compound & case & method & remark & result \\
\hline
CNH_ad → CN_ad + H_ad on PtSi (011) (Si-terminated, axes b < a < c) & - & optB88-vdW//rev-vdW-DF2 & the same calculation in rev-vdW-DF2 missed its lab check; the saddle is mainly another motion than the bond's breaking & activation energy from the adsorbed reactant 0.23 eV \\
elementary step CHCHC(O)CHCHC* + * → CCHCHC(O)CHC* + H* on Mo(110) & - & optB88-vdW//rev-vdW-DF2 & the same calculation in rev-vdW-DF2 missed its lab check & activation energy from the adsorbed reactant 0.77 eV \\
elementary step CH$_2$N* + * → CH$_2$* + N* on W(110) & - & optB88-vdW//rev-vdW-DF2 & the same calculation in rev-vdW-DF2 missed its lab check & activation energy from the adsorbed reactant 0.97 eV \\
the reaction NO* → N* + O* on Al-terminated Al3Ti(110) & - & RPBE//rev-vdW-DF2 & - & activation energy from the adsorbed reactant 0.09 eV \\
elementary step CH$_3$C(CH)CHC(CH$_2$)CH$_2$* + * → CH$_3$C(C)CHC(CH$_2$)CH$_2$* + H* on Ru(10$\bar{1}$5) & - & optB88-vdW//rev-vdW-DF2 & the same calculation in rev-vdW-DF2 missed its lab check & activation energy from the adsorbed reactant 0.52 eV \\
formation of Mo(OH)* and O* from MoO(OH)* on the Mo/N-terminated β-Mo$_2$N(001) slab & - & rev-vdW-DF2 & this method missed its lab check & activation energy from the adsorbed reactant 1.93 eV \\
reaction Ir(CH3C(O)CC(CH3)O)(acac)2* → Ir(acac)2* + CH3C(O)CC(CH3)O* on Ir(111) & acac: acetylacetonate & RPBE//rev-vdW-DF2 & - & activation energy from the adsorbed reactant 0.49 eV \\
the reaction Al(CH3)2(Cp)* → Al(CH3)2* + (Cp)* on Al-terminated θ-CuAl2(001) & - & optB88-vdW//rev-vdW-DF2 & the same calculation in rev-vdW-DF2 missed its lab check; DFT didn't follow the whole path & activation energy from the adsorbed reactant 0.09 eV; saddle-point energy with respect to the gaseous reactant -0.92 eV \\